* orthorhombic W₃SiO₈ in Immm, no. 71: SOGGA DOS within ~0.4 eV of E_F 0.293 states/eV per atom
* cubic YRhZn₄ intermetallic in F4̄3m, no. 216, La on the Y site, 1 in 4: DFT (LDA) (remark: doubtful: it includes the strain energy of another functional's geometry) substitution energy E_sub 0.99 eV
* orthorhombic BaZnCl₄ (barium zinc chloride) in Pbcn, no. 60, neutral Ba-site vacancy, 24-atom cell: hybrid DFT (HSE06) calculated widest DOS gap near the Fermi level E_F 5.397 eV, calculated E_LUMO − E_HOMO 0.000 eV, net spin magnetization integrated over the cell 2 Bohr magnetons, largest on-site spin moment 0.281 Bohr magnetons
* tetragonal TiWCu intermetallic in P4/nmm, no. 129: hybrid DFT (HSE06) calculated energy gap 0.00 eV